{"formula": "tetragonal Cr₂CoB₂", "sg": "P4/mbm, #127", "xc": "r2SCAN", "volume-normalised absorption cross-section of a small spherical particle in water over 400–700 nm [μm²/μm³]": 12, "volume-normalised absorption cross-section of a small spherical particle in water over 700–1350 nm [μm²/μm³]": 4.0}
{"formula": "hexagonal Co₆Si₂B", "sg": "P-62m, #189", "xc": "r2SCAN", "Bader partial charge averaged over Co sites [e]": -0.03, "Bader partial charge averaged over Si sites [e]": 0.26, "Bader partial charge averaged over B sites [e]": -0.36}
{"formula": "rhombohedral KH₃F₄", "sg": "R-3c, #167", "xc": "r2SCAN", "r²SCAN energy gap without spin-orbit interaction [eV]": 8.53}
{"formula": "Ni2Rh3", "sg": "C2/m", "xc": "r2SCAN", "ωp [eV]": 4.78, "Fermi-surface rms average of vF [×10⁵ m/s]": 2.93, "resistivity–mean free path product (ρλ) [×10⁻¹⁶ Ω m²]": 7.26, "minimum plasma energy ħω_p [eV]": 4.63, "largest intraband plasma frequency [eV]": 4.93, "ρλ along the most favorable axis [×10⁻¹⁶ Ω m²]": 6.94}